DFT results

When magnesium grain boundary diffusion in fcc aluminum at the Σ9 (221)[1-10] symmetric tilt GB is calculated with RPBE (remark: the same calculation in r2SCAN missed its lab check), the E_a along [11-4], with any defect formation energy included is 0.88 eV.
When N diffusion along the Σ13 (320)[001] symmetric tilt grain boundary in fcc Cu is calculated with RPBE (remark: the same calculation in r2SCAN missed its lab check), the E_a along [001], with any defect formation energy included is 0.53 eV, the E_a along [2-30], with any defect formation energy included is 1.13 eV, the activation energy difference relative to bulk diffusion, along the easiest direction is -0.33 eV and the activation energy of the triple product sδD_gb minus that of bulk diffusion (easiest direction) is -0.92 eV.
When Ge diffusion along the Σ7 (21-30)[0001] symmetric tilt grain boundary in hcp Ru is calculated with RPBE (remark: the same calculation in r2SCAN missed its lab check), the E_a along [0001], with any defect formation energy included is 2.15 eV and the E_a along [4-510], with any defect formation energy included is 3.25 eV.